Computed values

With r2SCAN+rVV10, we obtain for OH adsorbed on hydroxylated wurtzite ZnO(0001), with 5.6 bridging OH per nm² (coverage 0.92 per nm², intact) (remark: the program warned about an electronic state; a self-trapped state could be lower; the gap nearly closes, so it's sensitive to the cell and method; the slab has an unscreened polarization field; a bond of the surface opens) a non-local dispersion part of the adsorption energy of -0.12 eV and a change in zero-point energy upon adsorption of 0.12 eV.
With r2SCAN+rVV10, we obtain for B<sub>2</sub>H<sub>6</sub> adsorbate on the clean (0001) surface of titanium (coverage 0.84 per nm², reacted: split into BH2 (on Ti), BH3 (on Ti) and H (on Ti), 3 B-H bonds opened) (remark: the slab's magnetism is unchecked; the slab's magnetism is probably much exaggerated) a non-local dispersion part of the adsorption energy of -0.31 eV.
With r2SCAN+rVV10, we obtain for MoCl5 adsorbed on fluorinated rutile SnO2(110), with 4.7 terminal F and 4.7 bridging F per nm² (coverage 0.78 per nm², intact) (remark: the gap nearly closes, so it's sensitive to the cell and method) a non-local dispersion part of the adsorption energy of -0.47 eV, a change in zero-point energy upon adsorption of 0.03 eV and a largest harmonic wavenumber of the adsorbed species of 428 cm^-1.